Computed values

Si3As (space group P-3m1) was studied in r2SCAN+rVV10, where its magnetic moment equals 0.00 μB per atom.
Within DFT-PBEsol, orthorhombic Ca2La2AlSi3 (space group Imm2, No. 44) is found to have a magnetic moment of 0.00 μB per atom.